Simulation summary

* breakup of the gaseous Nb(SH)⁺ ion into a singly charged niobium cation and neutral SH: ωB97M-V//ωB97X-D3(BJ) (remark: not checked against measurements; an atom's spin-orbit lowering may be too small) E_diss at 0 K 3.19 eV
* the gas-phase dissociation CF3SH⁺ → CF3S + H⁺, parent molecule: trifluoromethanethiol: ωB97M-V//ωB97X-D3(BJ) (remark: not checked against measurements) E_diss at 0 K 6.67 eV
* fragmentation pathway [GeH2F]⁺ → GeH2 + [F]⁺ (gas phase): ωB97M-V//ωB97X-D3(BJ) (remark: not checked against measurements) E_diss at 0 K 13.36 eV
* gas-phase reaction CHF2CHF⁻ (weakly bound complex) → CHF2CF⁻ + H, parent molecule: 1,2,2-trifluoroethyl radical: ωB97M-V//ωB97X-D3(BJ) (remark: not checked against measurements) E_diss at 0 K 4.41 eV
* gas-phase dissociation ZnMe(nPr)⁺ → Zn(nPr)⁺ + CH3: ωB97M-V//ωB97X-D3(BJ) (remark: not checked against measurements) E_diss at 0 K 1.56 eV
* dissociation of rearranged Rh(O)H2⁺ into Rh(O)H⁺ and H in the gas phase: ωB97M-V//ωB97X-D3(BJ) (remark: not checked against measurements) E_diss at 0 K 3.05 eV
* gas-phase dissociation V(NEtMe)⁺ (rearranged) → V + NEtMe⁺ (rearranged): ωB97M-V//ωB97X-D3(BJ) (remark: not checked against measurements; a ground state's spin is unsure) E_diss at 0 K 2.17 eV
* Mo(C4H6)(CO)3⁺ formation via neutral loss of CO from Mo(C4H6)(CO)4⁺ in the gas phase, ligand: butadiene: ωB97M-V//ωB97X-D3(BJ) (remark: not checked against measurements; far from the other functionals) E_diss at 0 K 1.28 eV
* the gas-phase dissociation AsH2(CF3)⁺ → AsH2⁺ + CF3: ωB97M-V//ωB97X-D3(BJ) (remark: not checked against measurements) E_diss at 0 K 2.00 eV
* gas-phase dissociation AsH2Me⁺ → AsH2⁺ + CH3: ωB97M-V//ωB97X-D3(BJ) (remark: not checked against measurements) E_diss at 0 K 2.99 eV
* gas-phase dissociation Si(vinyl)F3⁺ → Si(vinyl)F2 + F⁺: ωB97M-V//ωB97X-D3(BJ) (remark: not checked against measurements) E_diss at 0 K 13.91 eV
* InI3⁻(g) → InI2⁻(g) + I(g): ωB97M-V//ωB97X-D3(BJ) (remark: not checked against measurements) E_diss at 0 K 1.66 eV
* gas-phase dissociation La(iPrCp)2⁻ → La(iPrCp) + iPrCp⁻: ωB97M-V//ωB97X-D3(BJ) (remark: not checked against measurements; a ground state's spin is unsure; spin-contaminated) E_diss at 0 K 2.95 eV
* gas-phase dissociation CoCp(CO)(PH3)⁻ → CoCp(CO)⁻ + PH3: ωB97M-V//ωB97X-D3(BJ) (remark: not checked against measurements; the double hybrid and the other functionals disagree; spin-contaminated) E_diss at 0 K 0.20 eV
* anion dissociation (SiF2Cl2⁻ → SiFCl2 + F⁻, gas phase): ωB97M-V//ωB97X-D3(BJ) (remark: not checked against measurements) E_diss at 0 K 3.90 eV
* the gas-phase dissociation Fe(CO)4(PH3)⁺ → Fe(CO)3(PH3) + CO⁺: ωB97M-V//ωB97X-D3(BJ) (remark: not checked against measurements; the double hybrid and the other functionals disagree; a ground state's spin is unsure) E_diss at 0 K 8.69 eV
* gas-phase dissociation W(CO)(NH3)⁻ → W(NH3)⁻ (as loosely held pieces) + CO: ωB97M-V//ωB97X-D3(BJ) (remark: not checked against measurements; spin-contaminated) E_diss at 0 K 1.75 eV
* IrH(PF3)2⁻(g) → Ir(PF3)2⁻(g) + H(g): ωB97M-V//ωB97X-D3(BJ) (remark: not checked against measurements) E_diss at 0 K 2.69 eV
* the gas-phase dissociation Si(GeH3)(OMe)3⁺ → Si(GeH3)(OMe)2⁺ + OCH3: ωB97M-V//ωB97X-D3(BJ) (remark: not checked against measurements) E_diss at 0 K 2.40 eV
* gas-phase dissociation C2F5Br⁻ → CF2BrCF2⁻ (as loosely held pieces) + F, parent molecule: bromopentafluoroethane: ωB97M-V//ωB97X-D3(BJ) (remark: not checked against measurements) E_diss at 0 K 3.47 eV
* anion dissociation (SiCl2I⁻ → SiClI + Cl⁻, gas phase): ωB97M-V//ωB97X-D3(BJ) (remark: not checked against measurements) E_diss at 0 K 2.38 eV
* F loss from RuOF4⁺ to give RuOF3⁺ in the gas phase: ωB97M-V//ωB97X-D3(BJ) (remark: not checked against measurements) E_diss at 0 K 1.70 eV
* the gas-phase dissociation AlCl(OtBu)⁺ (rearranged) → Al(OtBu) + Cl⁺: ωB97M-V//ωB97X-D3(BJ) (remark: not checked against measurements) E_diss at 0 K 8.98 eV
* gas-phase dissociation of the loosely bound SiCl2(AsH3)⁻ complex into SiCl2⁻ and AsH3: ωB97M-V//ωB97X-D3(BJ) (remark: not checked against measurements) E_diss at 0 K 0.17 eV